Computed values

Crystal  Symmetry  System  Functional  Result
HfIr3Rh3As4  Amm2  -1% isotropic strain within the (100) plane  GGA-PBEsol  DOS near E_F (about ±0.4 eV) 0.512 states/eV per atom
Ti2CSi  R-3m  +1.6% isotropic strain within the (0001) plane  GGA-PBEsol  volume per atom 13.0 Å^3/atom